DFT results

- Ba4SnSiS8 (space group Pm): DFT (r2SCAN) mean electron mass 0.77 m_e
- PtNi₂Al₃ (space group P4/mmm, no. 123): HSEsol volume 12.4 Å³/atom
- black orthorhombic cesium lead iodide, -0.8% axial strain in the [100] direction: CHGNet 0.3.0+D3(BJ) (machine-learned potential) lowest optical phonon at the zone centre (negative if imaginary) 13.23 cm⁻¹
- NbCoMo₄ (space group Cmm2, no. 35): vdW-DF-cx density of states within about 0.2 eV of the Fermi level 0.784 states/eV per atom
- ordered In₀.₈Al₀.₂As (space group I4̄, no. 82): AK13 mean electron mass 0.08 m_e
- AuIn₂AsTe₂ (space group I4̄m2, no. 119): BEEF-vdW bulk modulus 40 GPa
- ZrPdSi (space group P6̄m2, no. 187): DFT (LDA) energy of formation -0.95 eV/atom
- CsRbTe2 (space group Pmc21): DFT (r2SCAN) mean distance from Rb to its 11 nearest neighbours 3.921 Å
- Ti3In (space group Pm-3n): DFT (r2SCAN) electron-phonon coupling constant λ 0.593, electrons' mean free path at 300 K 2.071 nm
- PtSeO₄ (space group I4̄, no. 82): MACE-MPA-0 (machine-learned potential) lowest optical phonon at the zone centre (negative if imaginary) 142.0 cm⁻¹
- MgTiZr₂C (space group P4/mmm, no. 123), in the unit cell of MgScZr₂C: PBEsol+DMFT largest lasting moment of a d shell in the paramagnet 0.208 μB, largest instantaneous moment of a d shell 1.646 μB, mass enhancement of the quasiparticles 1.125
- Cs₂MgGeTe₄ (space group I4̄2m, no. 121): HISS volume 38.6 Å³/atom